Q: What does DFT (PBEsol) give for RuKF₆ [R3̄] (remark: without LO-TO splitting)?
A: The highest Γ-point phonon frequency is 632 cm^-1.

Task: estimate the DFT-LDA result for TaZrHfSe₆ [R3].
Answer: R at 589 nm 38.55 %, real part of the complex refractive index at 589 nm 2.192, k at 589 nm 2.020, real part of the complex refractive index at 193 nm 1.997 and k at 193 nm 2.222

Task: estimate the DFT (r2SCAN) result for ScLaSrO₄ [I4mm].
Answer: ρ_calc 5.453 g/cm3, ⟨d_NN⟩ 2.150 Å, lattice parameter along the a axis 4.031 Å, cell length c 12.57 Å and average distance from the Sc site to its 6 nearest neighbors 2.068 Å

Q: What does r2SCAN+D3(BJ) give for ZnCuS₂ [P3m1] (remark: doubtful: it includes the strain energy of another functional's geometry)?
A: The formation energy from the elements is -0.63 eV per atom.

Task: estimate the DFT (PBEsol) result for NiMo₂W [R3̄m].
Answer: DOS near E_F (about ±0.2 eV) 0.928 states/eV per atom and average Fermi velocity 4.296 10⁵ m/s

Task: estimate the DFT (r2SCAN) result for SiO₂ [P6₃22] (-3% strain along the [11̄00] axis, no transverse cell relaxation).
Answer: m_e* 0.56 m_0
In the lab, SiO2 (amorphous) shows an electron mass of 0.5 m_e (film, tunnelling effective mass, thermally grown thin oxide, Fowler-Nordheim tunnelling).

Task: estimate the DFT (PBEsol) result for In₃Sc₅ [Cmmm].
Answer: θ_D from elastic constants 263.5 K

Task: estimate the QSGW result for TaScCa₂O₆ [Fm3̄m] (same cell size and shape as Ca₂ScBiO₆).
Answer: theoretical E_g^dir 6.208 eV

Q: What does DFT (r2SCAN) give for Hf4Fe4Cu2Rh2AlIn3 [Fmm2] (-0.5% biaxial strain in the (001) plane)?
A: The theoretical band-gap energy is 0.00 eV.

Q: What does hybrid DFT (HSE06) give for Be2Si2P3As [C2]?
A: The theoretical band-gap energy is 1.67 eV.

Q: What does DFT (PBEsol) give for Pd₄Mo [I4/mmm]?
A: The average volume per atom is 14.6 Å^3/atom.

Task: estimate the DFT (PBEsol) result for Sc₃SbIn₂F₁₄ [Imm2].
Answer: formation energy from the elements -3.12 eV per atom

Q: What does hybrid DFT (HSE06) give for BiSn₄Ga₂As [P1]?
A: The theoretical band-gap energy is 0.00 eV.

Q: What does rev-vdW-DF2 give for TiSTe [Aem2]?
A: The DOS near E_F (about ±0.2 eV) is 0.516 states/eV per atom.

Q: What does hybrid DFT (HSE06) give for Ir2Ni [P-3m1] (-1.5% biaxial strain in the (11-20) plane)?
A: The DOS near E_F (about ±0.2 eV) is 0.697 states/eV per atom, the average Fermi velocity is 6.436 10⁵ m/s, the strain energy E_s is 13.11 meV/atom and the ⟨σ_∥⟩ (tension positive) is -11.09 GPa.

Q: What does DFT-LDA give for CaSnCd2O4 [Aem2] (remark: doubtful: it includes the strain energy of another functional's geometry)?
A: The formation energy from the elements is -1.84 eV per atom.

Task: estimate the MACE-MPA-0 (machine-learned potential) result for Mn2Pt5Co [P3m1] (+3% biaxial strain in the (0001) plane).
Answer: average volume per atom 15.3 Å^3/atom

Q: What does HISS give for Ta2Mo5Co [Pmmm] (on the lattice of W2Mo5Co)?
A: The DOS near E_F (about ±0.2 eV) is 0.355 states/eV per atom, the spin polarisation of the electronic states near the Fermi level is 1.61 % and the largest atomic spin magnetic moment is 1.866 μB.

Q: What does DFT (r2SCAN) give for Pb₂Hf₃ [P4/mbm]?
A: The bulk modulus is 111 GPa.

Task: estimate the r2SCAN+SOC result for Mo₂NbZrSi₂ [Pmn2₁].
Answer: average volume per atom 16.1 Å^3/atom

Q: What does DFT-LDA give for HgMn3Se3Te [P3m1] (spins ferromagnetic)?
A: The theoretical band-gap energy is 0.16 eV.

Task: estimate the vdW-DF result for AuNiCr₂ [P4/mmm] (+2.4% uniaxial strain parallel to [110]).
Answer: DOS near E_F (about ±0.4 eV) 1.097 states/eV per atom and largest atomic spin magnetic moment 2.501 μB

Q: What does PBEsol+D3(BJ) give for LaSH [P-6m2] (at 6 GPa)?
A: The m_e* is 0.35 m_0.

Q: What does PBEsol+DMFT give for Ni₆MnMo [P6̄m2]?
A: The theoretical band-gap energy is 0.00 eV.